{"formula": "MgZn3Se4", "sg": "P-43m", "case": "interstitial Ar, an ordered alloy", "xc": "DFT (r2SCAN)", "remark": "the guest may have taken a host atom's site", "net atomic charge of Ar from Bader analysis, defect charge state +2 [e]": -0.06}
{"formula": "cubic CeO2", "case": "Ar interstitial (Ar_i)", "xc": "DFT (r2SCAN)", "net atomic charge of Ar from Bader analysis, defect charge state 0 [e]": 0.00}